Simulation summary

Ge1 Ni1 Pd1 Si1 (Pmc21, orthorhombic), +2% equibiaxial strain in (001) by PET-MAD-S 1.6 (machine-learned potential) -> E(ε) − E(0) 5.820 meV atom⁻¹, average in-plane stress (tensile positive) 3.214 GPa
TaAg3 (Pm-3m), +3% uniaxial strain along [111], other dimensions held by EAM (force field) -> E(ε) − E(0) 8.348 meV atom⁻¹, uniaxial tensile stress (negative in compression) 4.882 GPa
Pb5SSe4 (I4/mmm), -0.75% biaxial strain in the (110) plane by GFN1-xTB (tight binding) -> E(ε) − E(0) 2.754 meV atom⁻¹, average in-plane stress (tensile positive) -2.355 GPa
Hf1 Li5 P3 (C2/c, monoclinic), (001) in-plane biaxial strain of -2.4%, no out-of-plane cell relaxation by DFT-PBE -> E(ε) − E(0) 7.830 meV atom⁻¹, average in-plane stress (tensile positive) -3.030 GPa
Ti2 W3 (Fmmm, orthorhombic), -1.5% equibiaxial strain in (010) by PET-MAD-S 1.6 (machine-learned potential) -> E(ε) − E(0) 6.548 meV atom⁻¹, average in-plane stress (tensile positive) -4.513 GPa
HgZnSSe (R3m), -2.4% uniaxial strain along [0001] by PET-OMAD-S (machine-learned potential) -> E(ε) − E(0) 3.644 meV atom⁻¹, uniaxial tensile stress (negative in compression) -2.023 GPa
Cu6 Sb1 Sn1 (Pmm2, orthorhombic), +3% uniaxial deformation along [001] by PET-OMAD-S (machine-learned potential) -> E(ε) − E(0) 2.321 meV atom⁻¹, uniaxial tensile stress (negative in compression) 1.756 GPa
A15 trivanadium silicide (Pm-3n, cubic), (001) in-plane biaxial strain of +3%, no out-of-plane cell relaxation by DFT-PBEsol (remark: doubtful) -> E(ε) − E(0) 27.92 meV atom⁻¹
Ge4 S2 Se1 Te1 (Pm, monoclinic), -2% uniaxial deformation along [100] by rev-vdW-DF2 -> E(ε) − E(0) 0.737 meV atom⁻¹, uniaxial tensile stress (negative in compression) -0.444 GPa
Ge3 Si1 (Pmn21, orthorhombic), +1.5% uniaxial deformation along [001] by DFT (LDA) -> E(ε) − E(0) 2.277 meV atom⁻¹, uniaxial tensile stress (negative in compression) 2.241 GPa
cubic indium mononitride, -1% uniaxial deformation along [111] by DFT (LDA) -> E(ε) − E(0) 0.970 meV atom⁻¹, uniaxial tensile stress (negative in compression) -2.038 GPa
In3Ga3As5Sb (Cm), +2.25% uniaxial strain along [010], other dimensions held by GFN1-xTB (tight binding) -> E(ε) − E(0) 3.414 meV atom⁻¹, uniaxial tensile stress (negative in compression) 1.835 GPa